Compound & Space group & Case & Method & Result \\
\hline
PdPt$_{3}$Ni$_{4}$Si$_{8}$ & Pm & at 20 GPa & DFT (PBEsol) & longest distance from Si to its first shell of neighbours 2.733 Å; change in volume -8.392 % \\
Ge$_{4}$Si & C2/m & +0.8% biaxial strain in the (100) plane & DFT (PBE) & longest distance from Si to its first shell of neighbours 2.460 Å; strain normal to the (100) plane -0.359 % \\
GeSi3C3Sn & Pmm2 & -1.5% uniaxial strain along [100] & DFT (PBE) & longest distance from Si to its first shell of neighbours 1.927 Å; mean transverse strain 0.390 % \\
Ti$_{3}$NiSi$_{4}$ & Pmc2$_{1}$ & - & DFT (PBE) & longest distance from Si to its first shell of neighbours 2.793 Å \\
HfTi$_{3}$Si$_{8}$ & C222 & -1% biaxial strain in the (001) plane & DFT-LDA & longest distance from Si to its first shell of neighbours 3.228 Å; strain normal to the (001) plane 0.438 % \\
SnGeSi & Cm & +0.8% biaxial strain in the (001) plane & DFT (PBE) & longest distance from Si to its first shell of neighbours 2.633 Å; strain normal to the (001) plane -0.480 % \\
Si2GeSn & Pmma & -0.8% uniaxial strain along [100] & DFT-LDA & longest distance from Si to its first shell of neighbours 2.399 Å; mean transverse strain 0.229 % \\
calcio-olivine (Ca$_{2}$SiO$_{4}$) & - & +1.2% biaxial strain in the (010) plane & DFT (PBEsol) & longest distance from Si to its first shell of neighbours 1.669 Å; strain normal to the (010) plane -1.030 % \\
Hf2ZrGeSi2N8 & C2 & +1% uniaxial strain along [010] & DFT (PBEsol) & longest distance from Si to its first shell of neighbours 1.772 Å; mean transverse strain -0.359 % \\
Na2AlInSi4O12 & C2 & +2.4% biaxial strain in the (001) plane & DFT (PBE) & longest distance from Si to its first shell of neighbours 1.671 Å; strain normal to the (001) plane -1.131 % \\
SnSi$_{2}$CGe$_{2}$ & Imm2 & +1.2% biaxial strain in the (001) plane & DFT (PBEsol) & longest distance from Si to its first shell of neighbours 2.363 Å; strain normal to the (001) plane -1.075 % \\
SiO$_{2}$ & C2 & -1.5% biaxial strain in the (001) plane & DFT (PBE) & longest distance from Si to its first shell of neighbours 1.648 Å; strain normal to the (001) plane 1.119 % \\